Calculated properties

Crystal & Space group & Case & Theory & Result \\
\hline
Mn3V2O8 & Cmce & at 300 K & r2SCAN+U & 100 × F_cubic/F_harmonic at classical thermal displacements 16; percentage share of four-phonon interactions in the scattering of heat-conducting phonons 5; coherence contribution to lattice thermal conductivity in percent 12 \\
GdFe3(BO3)4 & R32 & - & r2SCAN+U and HSE06 & position of the strongest infrared absorption band 1216 cm^-1; band strength A of the most intense IR absorption 8307 km/mol; sum of infrared (IR) band intensities 22320 km/mol; largest ω_LO among the polar modes 1426 cm^-1 \\
Rh2ZrIn & I4/mmm & - & DFT-r2SCAN & phonon energy ħω below which 50% of the resistivity ρ(77 K) arises 13 meV \\
lanthanum bismuth oxide La4Bi2O9 & P1 & - & DFT-r2SCAN & peak center of the strongest Raman line 84 cm^-1; percentage contribution of the strongest mode to the total integrated Raman intensity 11; Raman efficiency (strongest line) 110 ×10⁻⁹ per cm per sr; spectrally integrated Raman efficiency (all bands) 950 ×10⁻⁹ per cm per sr; isotropic average of the electronic dielectric tensor 4.08 \\
tantalum nickel telluride TaNiTe5 & Cmcm & - & r2SCAN+rVV10 & √⟨u_a²⟩ of Te at 298 K 0.087 Å; RMS atomic displacement (Te, b axis, 298 K) 0.103 Å; u_rms of Te along c at 298 K 0.096 Å \\
kesterite Cu2BeSnSe4 & - & 300 K & DFT-r2SCAN & median mean free path Λ of thermal energy carriers 110 nm; median v_g of heat-carrying phonons 2.2 km s⁻¹; median relaxation time τ of the heat carriers 41 ps \\
Y3O4Br & Cmcm & - & DFT-r2SCAN & enthalpy of formation -3.6 eV/atom \\
BiGeF7 & P2_1 & holes & HSE06 + spin-orbit coupling & S (300 K, doping 1e+18 cm⁻³) 531 μV K⁻¹; S (300 K, doping 1e+19 cm⁻³) 335 μV K⁻¹; S (300 K, doping 1e+20 cm⁻³) 153 μV K⁻¹; S (300 K, doping 1e+21 cm⁻³) 46 μV K⁻¹ \\
Sr6BiAl(BO3)6 & R-3 & 600 K & DFT-r2SCAN & frequency below which phonons contribute 50% of κ_L in 100 nm grains 53 cm^-1; frequency below which phonons contribute 90% of κ_L in 100 nm grains 215 cm^-1 \\
YCuOS & P4/nmm & holes & HSE06 + spin-orbit coupling & S (900 K, doping 1e+18 cm⁻³) 748 μV K⁻¹; S (900 K, doping 1e+19 cm⁻³) 550 μV K⁻¹; S (900 K, doping 1e+20 cm⁻³) 353 μV K⁻¹; S (900 K, doping 1e+21 cm⁻³) 167 μV K⁻¹ \\
alpha-GeTe & R3m & - & r2SCAN+rVV10 and r2SCAN & mean longitudinal optical phonon energy 19 meV \\
bismuth zinc oxide Bi2ZnO6 & P-31m & - & DFT-r2SCAN & average phonon wavenumber 318 cm^-1; Debye temperature from the first moment of the phonon density of states 610 K; largest frequency gap in the phonon band structure 18 cm^-1; zero-point vibrational energy (ZPVE) 59.1 meV/atom; c_v at 298 K 0.309 J g⁻¹ K⁻¹ \\
La2AlCrO6 & C2/m & - & r2SCAN+U and HSE06 & low-frequency dielectric constant 24 \\
CdZnSi2P4 & I-4 & holes & r2SCAN + spin-orbit coupling & S (300 K, doping 1e+18 cm⁻³) 532 μV K⁻¹; S (300 K, doping 1e+19 cm⁻³) 342 μV K⁻¹; S (300 K, doping 1e+20 cm⁻³) 183 μV K⁻¹; S (300 K, doping 1e+21 cm⁻³) 73 μV K⁻¹ \\
β-Ge3N4 & P63/m & - & DFT-r2SCAN & mass-specific heat capacity at 300 K 0.421 J g⁻¹ K⁻¹ \\
δ1-LiZnPO4 & - & - & DFT-r2SCAN & low-frequency dielectric constant 6 \\